First-principles data

When a Cl atom (bonded to Mo; one of 2 alike) of intact adsorbed MoOCl4 on amorphous HfO2 with 6.7 OH per nm² (coverage 0.84 per nm²) is calculated with r2SCAN on r2SCAN+rVV10 geometries (remark: one small patch, and a learned potential made the glass; at best metastable, as a reacted form is lower; a bond of the surface opens; less sure, as electrons probably drifted into a level that the hole pulls down), the Cl Bader charge (core-hole state, incl. hole charge) is 0.10 e and the Bader electron gain ΔN of the adsorbate in response to core ionization (overestimates the transferred charge) is 0.29. We ran r2SCAN on r2SCAN+rVV10 geometries on a Cl atom (bonded to Mo, and to Ru of the surface; one of 2 alike) of intact adsorbed MoO2Cl2 on O-precovered Ru(0001) (0.25 ML, hcp sites, 2×2) (θ = 0.99 nm⁻²) (remark: at best metastable, as a reacted form is lower) and found that its ground-state partial charge on Cl from Bader analysis is -0.51 e, its Cl Bader charge (core-hole state, incl. hole charge) is 0.01 e and its Bader electron gain ΔN of the adsorbate in response to core ionization (overestimates the transferred charge) is 0.61. When a Cl atom (bonded to H, and to Si of the surface) of intact adsorbed HCl on pristine β-Si3N4(0001) (θ = 0.67 nm⁻²) is calculated with r2SCAN on r2SCAN+rVV10 geometries (remark: the surface is metastable, as it has a lower form; at best metastable, as a reacted form is lower), the ground-state partial charge on Cl from Bader analysis is -0.32 e, the Cl Bader charge (core-hole state, incl. hole charge) is 0.19 e and the Bader electron gain ΔN of the adsorbate in response to core ionization (overestimates the transferred charge) is 0.28. When a Cl atom (bonded to B) of intact adsorbed BCl3 on clean (010)-oriented NiSi surface (Pnma convention, b shorter than a and c) (θ = 0.89 nm⁻²) is calculated with r2SCAN on r2SCAN+rVV10 geometries (remark: the thin slab distorts; the surface is metastable, as it has a lower form; at best metastable, as a reacted form is lower), the ground-state partial charge on Cl from Bader analysis is -0.71 e, the Cl Bader charge (core-hole state, incl. hole charge) is -0.02 e and the Bader electron gain ΔN of the adsorbate in response to core ionization (overestimates the transferred charge) is 0.51. We ran r2SCAN on r2SCAN+rVV10 geometries on a Cl atom (bonded to Ru of the surface) of intact adsorbed SnCl4 on bare RuAl (110) substrate (θ = 1.00 nm⁻²) (remark: partly dissociated, with a bond stretched by over 18%; at best metastable, as a reacted form is lower) and found that its ground-state partial charge on Cl from Bader analysis is -0.56 e, its Cl Bader charge (core-hole state, incl. hole charge) is -0.03 e and its Bader electron gain ΔN of the adsorbate in response to core ionization (overestimates the transferred charge) is 0.61. When a Cl atom (bonded to Cl) of intact adsorbed Cl2 on Ir(111), with a quarter layer of O in fcc hollows (2×2) (coverage 0.98 per nm²) is calculated with r2SCAN on r2SCAN+rVV10 geometries (remark: at best metastable, as a reacted form is lower), the ground-state partial charge on Cl from Bader analysis is -0.18 e, the Cl Bader charge (core-hole state, incl. hole charge) is 0.06 e and the Bader electron gain ΔN of the adsorbate in response to core ionization (overestimates the transferred charge) is 0.96. We ran r2SCAN on r2SCAN+rVV10 geometries on a Cl atom (in Cl3Mo; bonded to Mo, and to Co of the surface; one of 2 alike) of the adsorbed product of the step MoCl4* → MoCl3* + Cl* (earlier: MoCl5 dissociates at its bond to Cl) on bare Co(0001) (coverage 1.19 per nm²) (remark: the product may have lower forms) and found that its ground-state partial charge on Cl from Bader analysis is -0.54 e, its Cl Bader charge (core-hole state, incl. hole charge) is -0.03 e, its Bader electron gain ΔN of the adsorbate in response to core ionization (overestimates the transferred charge) is 0.76 and its spread of the Cl 2p3/2 initial-state shifts across like atoms (highest minus lowest) is 0.19 eV. When a Cl atom (bonded to Al of the surface; accepting 4 H bonds from N) of reacted Si2Cl6 (split into Cl5H2NSi2 (with NH2 from the slab, with no bond to the surface) and Cl (on Al)) on (3NH2 + NH3)/AlN(0001) with one adsorbate on each top-layer Al (θ = 1.00 nm⁻²) is calculated with r2SCAN on r2SCAN+rVV10 geometries (remark: the slab has an unscreened polarization field; other products may be lower), the ground-state partial charge on Cl from Bader analysis is -0.81 e, the Cl Bader charge (core-hole state, incl. hole charge) is -0.04 e and the Bader electron gain ΔN of the adsorbate in response to core ionization (overestimates the transferred charge) is 0.17. When a Cl atom (bonded to Si; one of 4 alike) of intact adsorbed Si2Cl6 on bare α-Al2O3(0001) (coverage 0.73 per nm²) is calculated with r2SCAN on r2SCAN+rVV10 geometries (remark: at best metastable, as a reacted form is lower), the ground-state partial charge on Cl from Bader analysis is -0.71 e, the Cl Bader charge (core-hole state, incl. hole charge) is 0.01 e, the Bader electron gain ΔN of the adsorbate in response to core ionization (overestimates the transferred charge) is 0.09 and the spread of the Cl 2p3/2 initial-state shifts across like atoms (highest minus lowest) is 0.06 eV. We ran r2SCAN on r2SCAN+rVV10 geometries on a Cl atom (bonded to 3 Mo of the surface) of reacted HCl (split into Cl (on Mo) and H (on Mo)) on clean Mo(110) surface (θ = 0.89 nm⁻²) (remark: other products may be lower) and found that its ground-state partial charge on Cl from Bader analysis is -0.64 e, its Cl Bader charge (core-hole state, incl. hole charge) is -0.12 e and its Bader electron gain ΔN of the adsorbate in response to core ionization (overestimates the transferred charge) is 0.48. We ran r2SCAN on r2SCAN+rVV10 geometries on a Cl atom (bonded to Ta, and to Ti of the surface; one of 4 alike) of intact adsorbed TaCl5 on clean C54 TiSi2(001) surface (θ = 0.64 nm⁻²) (remark: the thin slab distorts; the surface is metastable, as it has a lower form; at best metastable, as a reacted form is lower) and found that its ground-state partial charge on Cl from Bader analysis is -0.65 e, its Cl Bader charge (core-hole state, incl. hole charge) is -0.05 e, its Bader electron gain ΔN of the adsorbate in response to core ionization (overestimates the transferred charge) is 0.57 and its spread of the Cl 2p3/2 initial-state shifts across like atoms (highest minus lowest) is 0.34 eV. We ran r2SCAN on r2SCAN+rVV10 geometries on a Cl atom (bonded to 3 W of the surface) of the adsorbed product of the step HfCl4 → HfCl3* + Cl* on clean W(110) surface (θ = 0.88 nm⁻²) (remark: the product may have lower forms) and found that its ground-state partial charge on Cl from Bader analysis is -0.64 e, its Cl Bader charge (core-hole state, incl. hole charge) is -0.13 e and its Bader electron gain ΔN of the adsorbate in response to core ionization (overestimates the transferred charge) is 0.54. We ran DFT (r2SCAN) on an added Cl atom (bonded to 1 Ti at 2.39 Å and 2 Zr at 2.47 to 2.70 Å; 2.1 Å into the monoclinic ZrO2(010) from the electrode's outer plane) at Cl on O's site (2.1 Å into the monoclinic ZrO2(010) from the electrode's outer plane) in a stack of TiN(001)/m-ZrO2(010)/TiN(001) stack with 5.5 extra O atoms per nm² (remark: one small model of the interface) and found that its Bader partial charge q of chlorine (ground state) is -0.69 e and its electron gain on the core-hole atom in bands within about 1 eV of the Fermi level is 0.00. When a Cl atom (bonded to Zr; one of 4 alike) of intact adsorbed ZrCl4 on (101) face of alpha-cristobalite (SiO2) bearing 4.9 fluorine atoms per square nanometer (θ = 0.61 nm⁻²) is calculated with r2SCAN on r2SCAN+rVV10 geometries, the ground-state partial charge on Cl from Bader analysis is -0.56 e, the Cl Bader charge (core-hole state, incl. hole charge) is 0.12 e, the Bader electron gain ΔN of the adsorbate in response to core ionization (overestimates the transferred charge) is 0.04 and the spread of the Cl 2p3/2 initial-state shifts across like atoms (highest minus lowest) is 0.10 eV. We ran r2SCAN on r2SCAN+rVV10 geometries on a Cl atom (in Cl2HMoO; bonded to Mo; one of 2 alike) of reacted MoO2Cl2 (split into Cl2HMoO (with H from the slab, on Ge) and O (on Si)) on Si0.5Ge0.5(100)-(2×1) with the dangling bond of every dimer atom saturated by one H (θ = 0.82 nm⁻²) (remark: one random arrangement of the alloy; other products may be lower; less sure, as electrons probably drifted into a level that the hole pulls down) and found that its Cl Bader charge (core-hole state, incl. hole charge) is 0.10 e and its Bader electron gain ΔN of the adsorbate in response to core ionization (overestimates the transferred charge) is 0.44. We ran r2SCAN on r2SCAN+rVV10 geometries on a Cl atom (bonded to Ta; Cl-Ta 2.32 Å) of intact adsorbed TaCl5 on clean a-InGaZnO4 slab (θ = 0.86 nm⁻²) (remark: one small patch, and a learned potential made the glass; partly dissociated, with a bond stretched by over 18%; a bond of the surface opens) and found that its ground-state partial charge on Cl from Bader analysis is -0.54 e, its Cl Bader charge (core-hole state, incl. hole charge) is 0.10 e and its Bader electron gain ΔN of the adsorbate in response to core ionization (overestimates the transferred charge) is 0.26. We ran DFT (r2SCAN) on the Cl–vacancy complex in Rh [Fm-3m] (Cl adjacent to 12 Rh) and found that its Bader charge on Cl is -0.40 e and its Bader atomic volume of chlorine is 13.9 Å3. When a surface Cl atom (bonded to Si of the adsorbate; 2.8 Å above the adsorbate-free surface's top heavy atom) beside reacted SiH2I2 (split into ClH2ISi (with Cl from the slab, with no bond to the surface) and I (on Si)) on 2×1-reconstructed Si(100) slab with both atoms of every dimer singly Cl-terminated (θ = 0.85 nm⁻²) is calculated with r2SCAN on r2SCAN+rVV10 geometries (remark: other products may be lower), the ground-state partial charge on Cl from Bader analysis is -0.75 e and the Cl Bader charge (core-hole state, incl. hole charge) is 0.02 e. When a Cl atom (in Al2Cl5; bonded to Al; one of 2 alike) of reacted Al2Cl6 (split into Al2Cl5 (on Cu) and Cl (on Cu)) on clean Cu(111) surface (θ = 1.14 nm⁻²) is calculated with r2SCAN on r2SCAN+rVV10 geometries (remark: other products may be lower), the ground-state partial charge on Cl from Bader analysis is -0.75 e, the Cl Bader charge (core-hole state, incl. hole charge) is -0.07 e and the Bader electron gain ΔN of the adsorbate in response to core ionization (overestimates the transferred charge) is 0.70. When a Cl atom (bonded to Mo) of intact adsorbed MoOCl4 on bare NiAl(110) (coverage 1.08 per nm²) is calculated with r2SCAN on r2SCAN+rVV10 geometries (remark: may be in another magnetic state; at best metastable, as a reacted form is lower; a charge-transfer final state, so the main line may lie higher), the Cl Bader charge (core-hole state, incl. hole charge) is 0.02 e and the Bader electron gain ΔN of the adsorbate in response to core ionization (overestimates the transferred charge) is 0.86. We ran r2SCAN on r2SCAN+rVV10 geometries on a Cl atom (bonded to 3 Ta of the surface) of reacted HCl (split into Cl (on Ta) and H (on Ta)) on clean Ta(110) surface (θ = 0.81 nm⁻²) (remark: other products may be lower) and found that its ground-state partial charge on Cl from Bader analysis is -0.72 e, its Cl Bader charge (core-hole state, incl. hole charge) is -0.17 e and its Bader electron gain ΔN of the adsorbate in response to core ionization (overestimates the transferred charge) is 0.45. When Cl bound to the Sc vacancy in ScAl [Pm-3m] (1 Al and 4 Sc around Cl, after a single Al atom has migrated from its regular site to one normally occupied by Sc) is calculated with DFT (r2SCAN), the Bader charge on Cl is -1.15 e and the Bader atomic volume of chlorine is 20.6 Å3. When a Cl atom (in ClMoO2; bonded to Mo) of the adsorbed product of the step O-H* + MoO2Cl2 → O-MoO2Cl* + HCl on hydroxylated bixbyite In2O3(111) substrate with 3.4 × 10¹⁴ bridging OH groups/cm² (θ = 0.56 nm⁻²) is calculated with r2SCAN on r2SCAN+rVV10 geometries (remark: the product may have lower forms), the ground-state partial charge on Cl from Bader analysis is -0.52 e, the Cl Bader charge (core-hole state, incl. hole charge) is 0.13 e and the Bader electron gain ΔN of the adsorbate in response to core ionization (overestimates the transferred charge) is 0.29. We ran r2SCAN on r2SCAN+rVV10 geometries on a Cl atom (bonded to Si and Co of the surface; one of 2 alike) of reacted SOCl2 (split into OS (on Co and Si) and 2 × Cl (on Co and Si)) on bare CoSi2(111) slab whose topmost trilayer is Si–Co–Si (θ = 0.91 nm⁻²) (remark: other products may be lower) and found that its ground-state partial charge on Cl from Bader analysis is -0.66 e, its Cl Bader charge (core-hole state, incl. hole charge) is -0.08 e and its Bader electron gain ΔN of the adsorbate in response to core ionization (overestimates the transferred charge) is 0.49.